Computed values

r2SCAN predicts that the (01-15) surface of ScHfCu2As3 (space group R3m) has a surface formation energy of 0.65 J m⁻². r2SCAN predicts that monoclinic HLi14MnO8 (space group Cm) has a max. atomic moment of 3.84 μ_B, a μ_0M_s of 0.00 T and a ferromagnetic stabilization energy relative to the lowest competing magnetic order of -5 meV per magnetic atom. r2SCAN+rVV10 predicts that LiGaTe2 (space group P3m1) has a density ρ of 4.79 g/cm3, an energy relative to competing phases of 129 meV atom⁻¹ and an E_coh of 3.00 eV per atom. r2SCAN gives the (021) surface of Ti3CuAu2 (space group Pmma) a surface formation energy of 1.72 J m⁻². a fit to the RPA's screening (on r2SCAN's bands) predicts that orthorhombic CaZrO3 (space group Pnma) has a range-separation parameter μ of 1.42 Å⁻¹. r2SCAN gives orthorhombic Sr-La-Pt compound SrLaPt2 (space group Amm2) a ΔHf of -1.07 eV per atom. r2SCAN gives a (221) slab of cubic Sc-Cu-Al compound ScCu2Al (space group Fm-3m) a surface formation energy of 1.67 J m⁻². r2SCAN predicts that orthorhombic Li5ScS4 (lithium scandium sulfide) (space group Pmmn) has a ΔHf of -1.63 eV per atom. r2SCAN gives KCuZnTiSe3S (space group Ama2) a shear modulus μ of 11 GPa and an elastic modulus (E) of 28 GPa. r2SCAN gives tetragonal Nb-Co-Ga compound NbCoGa5 (space group P4/mmm) a volume per atom of 15.2 Å3/atom. r2SCAN predicts that the (102) surface of CuZn2NiS4 (space group I-42m) has a surface formation energy of 0.60 J m⁻². r2SCAN gives ReAlGe (space group P4/nmm) a ΔHf of -0.23 eV per atom. HSE06 gives rhombohedral Rb3LaIrO6 (rubidium lanthanum iridium oxide) (space group R-3c) a theoretical minimum direct band gap of 2.08 eV. r2SCAN+rVV10 predicts that a (01-13) slab of trigonal In5Te (indium telluride) (space group P-3m1) has a surface formation energy of 0.48 J m⁻². r2SCAN gives interstitial H in Ca2GaSi3 (space group Imm2) (remark: in a cell of 12 atoms) a H binding energy (one added atom) of -0.06 eV and an excess volume of the cell with one added H atom over the pristine cell of 3.0 Å³. HSE06 predicts that monoclinic MgAl2O4 (magnesium aluminum oxide) (space group P2_1/m) has a theoretical minimum direct band gap of 6.08 eV.